Crystal & Case & Theory & Remark & Result \\
\hline
loss of one I atom from adsorbed SiBrI3 to the surface, forming SiBrI2* and I*, on Si-terminated TiSi2 (C54) (111) & - & r2SCAN+rVV10//rev-vdW-DF2 & the same calculation in rev-vdW-DF2 missed its lab check & transition-state energy relative to the adsorbed reactant 0.22 eV; transition-state energy relative to the gas-phase reactant -0.48 eV \\
reaction Ir(MeCp)(chd)* → Ir(chd)* + (MeCp)* on Ir(211) & chd: 1,3-cyclohexadiene & RPBE//rev-vdW-DF2 & - & transition-state energy relative to the adsorbed reactant 0.74 eV; transition-state energy relative to the gas-phase reactant -1.21 eV \\
the reaction MoO(PhEt)* → Mo(PhEt)* + O* on Mo(110) & PhEt: ethylbenzene & r2SCAN+rVV10//rev-vdW-DF2 & the same calculation in rev-vdW-DF2 missed its lab check; the saddle has no imaginary mode on a rigid slab & transition-state energy relative to the adsorbed reactant 0.83 eV \\
CH3C(CH2)NCHC* → CH3C(CH)NCHC* + H* on the Si-terminated CoSi2(111) surface & - & RPBE//rev-vdW-DF2 & - & transition-state energy relative to the adsorbed reactant 0.24 eV \\
reaction RuO(Cp)* → RuO* + (Cp)* on Ru(10-15) & - & r2SCAN+rVV10//rev-vdW-DF2 & the same calculation in rev-vdW-DF2 missed its lab check; the barrier may be too low, as DFT didn't follow the whole path & transition-state energy relative to the adsorbed reactant 0.34 eV \\
elementary step RhCl(CO)2* + * → Rh(CO)2* + Cl* on Rh(111) & - & r2SCAN+rVV10//rev-vdW-DF2 & the same calculation in rev-vdW-DF2 missed its lab check; the slab's lower magnetic state isn't used & transition-state energy relative to the adsorbed reactant 0.25 eV; transition-state energy relative to the gas-phase reactant -3.88 eV \\
the reaction CHNH* → HCN* + H* on Ni/Si-terminated NiSi(111) & - & r2SCAN+rVV10//rev-vdW-DF2 & the same calculation in rev-vdW-DF2 missed its lab check & transition-state energy relative to the adsorbed reactant 1.57 eV \\
CHNH2* → CNH2* + H* on the Si-terminated tetragonal MoSi2(112) surface & - & rev-vdW-DF2 & this method missed its lab check; the surface itself rearranges & transition-state energy relative to the adsorbed reactant 0.94 eV \\
the reaction SiIN(CH3)2* → SiN(CH3)2* + I* on Si-terminated NbSi2(10-12) & - & rev-vdW-DF2 & this method missed its lab check & transition-state energy relative to the adsorbed reactant 0.46 eV \\
the reaction SiH2SiH2* → 2 SiH2* on Si-terminated IrSi(011) (axes b < a < c) & - & rev-vdW-DF2 & this method missed its lab check; an adsorbate has partly split; a pose with a barely broken bond is lower & transition-state energy relative to the adsorbed reactant 0.50 eV \\
loss of one H atom from adsorbed CH3CH2CH2CH3 to the surface, forming CH3CH2CH2CH2* and H*, on Al-terminated CuAl2(001) (θ phase) & - & r2SCAN+rVV10//rev-vdW-DF2 & the same calculation in rev-vdW-DF2 missed its lab check & transition-state energy relative to the adsorbed reactant 1.41 eV; transition-state energy relative to the gas-phase reactant 1.06 eV \\
surface dissociation step HCHO* + * → CH2* + O* on Co/Si-terminated CoSi(100) & - & optB88-vdW//rev-vdW-DF2 & the same calculation in rev-vdW-DF2 missed its lab check & transition-state energy relative to the adsorbed reactant 0.61 eV; transition-state energy relative to the gas-phase reactant -0.84 eV \\
the reaction SiHCl3* → SiHCl2* + Cl* on Ni-terminated δ-Ni2Si(100) (axes b < a < c) & - & RPBE//rev-vdW-DF2 & it probably has a faster way to split & transition-state energy relative to the adsorbed reactant 0.30 eV; transition-state energy relative to the gas-phase reactant -0.32 eV \\
reaction Al(C2H5)* → Al* + C2H5* on Al-terminated RuAl(100) & - & RPBE//rev-vdW-DF2 & - & transition-state energy relative to the adsorbed reactant 0.20 eV \\
the reaction BH2* → BH* + H* on Co(0001) & - & rev-vdW-DF2 & this method missed its lab check & transition-state energy relative to the adsorbed reactant 0.15 eV \\
CH3CH(CH3)NCHCNCH(CH3)CH3* → CH3CH(CH3)NCHCNC(CH3)CH3* + H* on the Si-terminated NiSi2(111) surface & - & optB88-vdW//rev-vdW-DF2 & the same calculation in rev-vdW-DF2 missed its lab check & transition-state energy relative to the adsorbed reactant 0.69 eV \\
surface scission of the Al–N(CH3)3 bond, Al(N(CH3)3)* → Al* + N(CH3)3*, on Al3Sc(111) with mixed Al/Sc termination & - & optB88-vdW//rev-vdW-DF2 & the same calculation in rev-vdW-DF2 missed its lab check & transition-state energy relative to the adsorbed reactant 0.60 eV \\
reaction C2H4* → 2 CH2* on Mo/N-terminated β-Mo2N(001) & - & optB88-vdW//rev-vdW-DF2 & the same calculation in rev-vdW-DF2 missed its lab check & transition-state energy relative to the adsorbed reactant 1.46 eV; transition-state energy relative to the gas-phase reactant 0.05 eV \\